{"compound": "Sr2Mo3O8", "space_group": "#186", "method": "r2SCAN+U", "lattice thermal conductivity along a at 300 K by the Boltzmann equation in r2SCAN+U [W/(m K)]": 3.02, "lattice thermal conductivity along b at 300 K by the Boltzmann equation in r2SCAN+U [W/(m K)]": 3.02, "lattice thermal conductivity along c at 300 K by the Boltzmann equation in r2SCAN+U [W/(m K)]": 4.18, "lattice thermal conductivity in its best direction at 300 K by the Boltzmann equation in r2SCAN+U [W/(m K)]": 4.18, "free path beyond which half of the heat is carried at 300 K by the Boltzmann equation in r2SCAN+U [nm]": 21.3, "mean lattice thermal conductivity with one isotope of each element at 300 K by the Boltzmann equation in r2SCAN+U [W/(m K)]": 3.44}
{"compound": "Ba5Bi3", "space_group": "P63/mcm", "method": "r2SCAN+rVV10", "mean linear thermal expansion at 300 K in the full quasi-harmonic approximation by r2SCAN [10⁻⁶/K]": 21.6, "share of the positive part of the expansion at 300 K that modes with a negative Grüneisen parameter cancel, by r2SCAN [%]": 0.00, "adiabatic warming under pressure at 300 K by r2SCAN with dispersion forces [K/GPa]": 17.97}